DFT results

Calculations on an inhibitor layer of methanethiol (bound by MeSH + NH2* → CH3S* + NH3) on a-Si3N4 with 4.3 NH2/nm² and 4.3 NH/nm² (1.16 nm² supercell) with optB88-vdW//r²SCAN+rVV10 (remark: r2SCAN+rVV10 missed its lab check on layers' densities and losses; one patch of a glass that a learned potential made; the slab has a lower form; this layer may not form) yield a differential adsorption reaction energy per molecule, 0 → 0.9 molecules/nm² (negative = exothermic) of -0.26 eV, a differential adsorption reaction energy per molecule, 0.9 → 1.7 molecules/nm² (negative = exothermic) of -0.22 eV, a differential adsorption reaction energy per molecule, 1.7 → 2.6 molecules/nm² (negative = exothermic) of -0.13 eV, a differential adsorption reaction energy per molecule, 2.6 → 3.4 molecules/nm² (negative = exothermic) of -0.03 eV and a differential adsorption reaction energy per molecule, 3.4 → 4.3 molecules/nm² (negative = exothermic) of 0.44 eV.

With rev-vdW-DF2//r²SCAN+rVV10, we obtain for an inhibitor layer of thiophene (bound by thiophene → C4H4S*) on bare W(110) (1.48 nm² cell) (remark: r2SCAN+rVV10 missed its lab check on layers' densities and losses) a differential adsorption reaction energy per molecule, 0 → 0.7 molecules/nm² (negative = exothermic) of -4.10 eV, a differential adsorption reaction energy per molecule, 0.7 → 1.3 molecules/nm² (negative = exothermic) of -4.04 eV, a differential adsorption reaction energy per molecule, 1.3 → 2 molecules/nm² (negative = exothermic) of -4.16 eV, a differential adsorption reaction energy per molecule, 2 → 2.7 molecules/nm² (negative = exothermic) of -3.08 eV and a differential adsorption reaction energy per molecule, 2.7 → 3.4 molecules/nm² (negative = exothermic) of -0.39 eV.

With r²SCAN+rVV10, we obtain for an inhibitor layer of 1,3-diisopropylimidazol-2-ylidene (bound by IiPr → IiPr*) on bare copper(111) (1.48 nm² supercell) (remark: this method missed its lab check on layers' densities and losses) a differential adsorption reaction energy per molecule, 0 → 0.7 molecules/nm² (negative = exothermic) of -2.29 eV, a differential adsorption reaction energy per molecule, 0.7 → 1.3 molecules/nm² (negative = exothermic) of -2.13 eV and a differential adsorption reaction energy per molecule, 1.3 → 2 molecules/nm² (negative = exothermic) of -0.71 eV.

With r²SCAN+rVV10, we obtain for an inhibitor layer of butylamine (bound by BuNH2 + OH* → C4H10N* + H2O) on amorphous HfO2 surface bearing 6.7 OH groups per nm² (1.19 nm² supercell) (remark: this method missed its lab check on layers' densities and losses; one patch of a glass that a learned potential made; the full layer is unfavourable at 200 °C and 100 Pa) a differential adsorption reaction energy per molecule, 3.3 → 4.2 molecules/nm² (negative = exothermic) of 0.42 eV and a differential adsorption reaction energy per molecule, 4.2 → 5 molecules/nm² (negative = exothermic) of 1.11 eV.

Calculations on an inhibitor layer of 1,3-diisopropylimidazol-2-ylidene (bound by IiPr → C9H15N2* + ½ H2) on bare Mo(110) (1.54 nm² cell) with rev-vdW-DF2//r²SCAN+rVV10 (remark: r2SCAN+rVV10 missed its lab check on layers' densities and losses; its electronic state is in doubt) yield a differential adsorption reaction energy per molecule, 2 → 2.6 molecules/nm² (negative = exothermic) of 1.11 eV.

Calculations on an inhibitor layer of 1-hexene (bound by BuCHCH2 + H* → C6H13*) on amorphous SiO2 with 4.1 OH per nm² (1.45 nm² cell) with r²SCAN+rVV10 (remark: this method missed its lab check on layers' densities and losses; one patch of a glass that a learned potential made; the slab has a lower form; this layer may not form) yield a differential adsorption reaction energy per molecule, 0 → 0.7 molecules/nm² (negative = exothermic) of -1.29 eV, a differential adsorption reaction energy per molecule, 0.7 → 1.4 molecules/nm² (negative = exothermic) of -1.12 eV, a differential adsorption reaction energy per molecule, 1.4 → 2.1 molecules/nm² (negative = exothermic) of -1.15 eV, a differential adsorption reaction energy per molecule, 2.1 → 2.8 molecules/nm² (negative = exothermic) of -0.99 eV, a differential adsorption reaction energy per molecule, 2.8 → 3.4 molecules/nm² (negative = exothermic) of -0.83 eV and a differential adsorption reaction energy per molecule, 3.4 → 4.1 molecules/nm² (negative = exothermic) of -0.05 eV.

With ωB97M-V//r²SCAN+rVV10, we obtain for an inhibitor layer of benzenethiol (bound by PhSH + OH* → C6H5S* + H2O) on amorphous Al2O3 with 7.2 OH per nm² (1.11 nm² cell) (remark: r2SCAN+rVV10 missed its lab check on layers' densities and losses; one patch of a glass that a learned potential made; the full layer is unfavourable at 200 °C and 100 Pa; the slab has a lower form) a differential adsorption reaction energy per molecule, 1.8 → 2.7 molecules/nm² (negative = exothermic) of 0.21 eV and a differential adsorption reaction energy per molecule, 2.7 → 3.6 molecules/nm² (negative = exothermic) of 0.31 eV.

Calculations on an inhibitor layer of HCOOH (bound by HCOOH → CHO2* + ½ H2) on clean TiN(100) surface (1.78 nm² supercell) with RPBE//r²SCAN+rVV10 (remark: r2SCAN+rVV10 missed its lab check on layers' densities and losses; its electronic state is in doubt) yield a differential adsorption reaction energy per molecule, 0 → 0.6 molecules/nm² (negative = exothermic) of -1.57 eV, a differential adsorption reaction energy per molecule, 0.6 → 1.1 molecules/nm² (negative = exothermic) of -1.58 eV, a differential adsorption reaction energy per molecule, 1.1 → 1.7 molecules/nm² (negative = exothermic) of -1.53 eV, a differential adsorption reaction energy per molecule, 1.7 → 2.2 molecules/nm² (negative = exothermic) of -1.48 eV, a differential adsorption reaction energy per molecule, 2.2 → 3.4 molecules/nm² (negative = exothermic) of -1.39 eV and a differential adsorption reaction energy per molecule, 3.4 → 3.9 molecules/nm² (negative = exothermic) of -1.36 eV.

With rev-vdW-DF2//r²SCAN+rVV10, we obtain for an inhibitor layer of butylsilane (bound by SiH3(nBu) → SiC4H10* + H2) on bare ruthenium(0001) (1.57 nm² supercell) (remark: r2SCAN+rVV10 missed its lab check on layers' densities and losses; some protons have moved) a differential adsorption reaction energy per molecule, 5.1 → 5.7 molecules/nm² (negative = exothermic) of -1.16 eV and a differential adsorption reaction energy per molecule, 5.7 → 6.3 molecules/nm² (negative = exothermic) of -1.51 eV.

Calculations on an ordered monolayer of the phosphonic acid C6H7O3P (R-PO(OH)2 → RPO3H* + H*, R = phenyl, H* on a surface anion) on bare Cu2O(111) with optB88-vdW on rev-vdW-DF2 geometries (remark: not checked against measurements; a non-stoichiometric surface may be more stable; a small difference, which magnifies errors; at one density or more, not every molecule is bonded to the surface; at one density or more, protons moved, so the layer isn't quite the equation's product; at one density or more, includes a rearrangement of the surface) yield a reaction energy per additional molecule as coverage goes from 3.23 to 4.84 nm⁻² (negative if favourable) of -2.0 eV.

Calculations on an ordered monolayer of the alcohol C18H38O (R-OH → RO* + H*, R = octadecyl, H* on a surface anion) on clean anatase TiO2(101) surface with r²SCAN+rVV10 on rev-vdW-DF2 geometries (remark: not checked against measurements; a small difference, which magnifies errors; at one density or more, protons moved, so the layer isn't quite the equation's product) yield a reaction energy per additional molecule as coverage goes from 2.58 to 3.45 nm⁻² (negative if favourable) of -2.3 eV and a reaction energy per additional molecule as coverage goes from 3.45 to 5.17 nm⁻² (negative if favourable) of -2.7 eV.